Simulation summary

## CrMnAlSb (P21)
optB88-vdW results
remark: doubtful: it includes the strain energy of another functional's geometry
ΔHf: 0.2 eV per atom

## TaAsO5 (P4/nmm), neutral V_O defect (next to 2 Ta), 28-atom supercell, referenced to the pure elements
DFT (PBE) results
E_f: 6.5 eV

## Pt3In5Ga (I-4m2), (100) surface, 6.8 Å film
PET-OMat-S (machine-learned potential) results
surface formation energy: 0.7 J/m^2

## ZrTiSi2N4O2 (P1)
DFT (PBEsol) results
CBM effective mass: 2.47 mₑ

## HgReO3 (Pm-3m)
DFT (PBE) results
Poisson's ratio (Voigt–Reuss–Hill average): 0.353
isotropic aggregate VP: 5.105 km/s
transverse wave speed cT in a polycrystalline solid: 2.430 km/s
ΘD (elastic): 352.6 K

## θ-aluminum oxide(100) surface, film thickness 5.8 Å
DFT (PBE) results
mean nearest-neighbour (NN) spacing: 1.799 Å
film thickness t from the outermost nuclear positions: 3.926 Å
shortest nearest-neighbor distance: 1.781 Å

## Ta4N5 (I4/m)
PBE+rVV10L results
density of states N(E) averaged over approximately EF ± 0.4 eV: 0.198 states/eV per atom

## ordered Li2S0.5Se0.5 (R-3m), N_S defect, 1 out of 4
DFT (PBE) results
lattice parameter a: 4.081 Å
length of lattice vector c: 19.82 Å
average distance from the dopant site to its 8 nearest neighbors: 2.284 Å
relative variation of the volume per atom: -5.024 %

## ordered TiTa0.5Nb0.5Ru2 (R-3m), Zr_Nb defect, 1 out of 4
DFT (r2SCAN) results
lattice parameter a: 4.416 Å
length of lattice vector c: 21.65 Å
average distance from the dopant site to its 8 nearest neighbors: 2.740 Å
relative variation of the volume per atom: 0.609 %

## InGa2N3 (P-3m1), neutral O_i defect, 24 atoms/cell
HSE06@PBE results
theoretical largest energy gap near the Fermi level: 1.786 eV
theoretical occupied-unoccupied gap: 1.786 eV

## CrTiN2 (P4/mmm), neutral V_N defect (next to 2 Cr and 4 Ti), 32-atom supercell, referenced to the pure elements
rSCAN results
remark: doubtful: it includes the strain energy of another functional's geometry
E_f: 2.6 eV

## Mg3ZnCd2Te6 (P31m)
DFT (PBEsol) results
hole effective mass mh* harmonically averaged over directions: 0.281 mₑ
G_VRH: 13.31 GPa
Young's modulus (Voigt–Reuss–Hill average): 35.91 GPa
maximum zone-centre phonon frequency ω_max of the modelled cell: 252.6 cm⁻¹
ΔH_mix relative to MgZnTe2 (P3m1) and MgCdTe2 (P3m1): -3.396 meV/atom
Poisson's ratio (Voigt–Reuss–Hill average): 0.349